DFT results

AgSnTlS3 in Cmcm, +1.6% biaxial strain in the (001) plane by r2SCAN (remark: doubtful) => extinction coefficient k at 589 nm 0.546
PtGe in P6<sub>3</sub>/mmc by PBEsol (remark: doubtful: two programs disagree under PBEsol) => extinction coefficient k at 589 nm 3.647, n(193 nm) 1.444
KBaHgSb in P4<sub>2</sub>/mmc by r2SCAN (remark: doubtful) => extinction coefficient k at 589 nm 2.765
Na2TaVS4 in P-6 by PBEsol (remark: doubtful: two programs disagree under PBEsol) => extinction coefficient k at 589 nm 1.937
Ag4C4N4Te3S in Pm by PBEsol (remark: doubtful) => extinction coefficient k at 589 nm 0.156
tetragonal scheelite BiVO<sub>4</sub> by PBEsol (remark: doubtful: two programs disagree under PBEsol) => extinction coefficient k at 589 nm 0.350
In<sub>5</sub>GaP<sub>3</sub>Sb<sub>3</sub> in Pmm2 by TASK (remark: doubtful) => extinction coefficient k at 589 nm 0.468
Mo2Ni7 in C2/m by r2SCAN (remark: doubtful: two programs disagree under PBEsol) => extinction coefficient k at 589 nm 4.946
Zn<sub>8</sub>SeTe<sub>7</sub> in Pmm2, under +2.4% shear between [100] and [001] by PBEsol (remark: doubtful) => extinction coefficient k at 589 nm 0.254, extinction coefficient k at 193 nm 2.503
In<sub>4</sub>Al<sub>2</sub>Sb<sub>3</sub>As<sub>3</sub> in P-4m2, under biaxial strain of +2.4% in the (001) plane, other dimensions fixed by r2SCAN (remark: doubtful) => extinction coefficient k at 589 nm 1.124
In<sub>6</sub>NSb<sub>5</sub> in Pmmm by v2-sregTM (remark: doubtful) => extinction coefficient k at 589 nm 5.145
As<sub>4</sub>Se<sub>2</sub>S<sub>3</sub> in C2/c by r²SCAN-L (remark: doubtful) => extinction coefficient k at 589 nm 0.972
YLuN<sub>2</sub> in P-3m1, under 8 GPa pressure by r2SCAN (remark: doubtful) => extinction coefficient k at 589 nm 0.825
AgGaSO in Pc, P1 order with 50% unlike pairs by B1WC (remark: doubtful) => extinction coefficient k at 589 nm 0.137
Li4CdN2 in C2/m, -1.2% biaxial strain in the (0001) plane by HSE06 (remark: doubtful) => extinction coefficient k at 589 nm 0.000
Ag2Bi2ZrO4Se2 in I4/mmm, +1.5% biaxial strain in the (001) plane by PBEsol (remark: doubtful) => extinction coefficient k at 589 nm 0.890